DFT results

| compound | case | method | remark | bond-averaged ICOHP for intact back bonds from surface Al with 1 added O to neighboring Ni, after modification [eV] |
|---|---|---|---|---|
| NiAl (110) surface, bare before adsorption, with 8.7 × 10¹⁴ O atoms/cm² adsorbed | A = 0.92 nm² per surface cell | r2SCAN+rVV10 | a rebuilt layer, which a real surface needn't reach; from a provisional projection | -1.50 |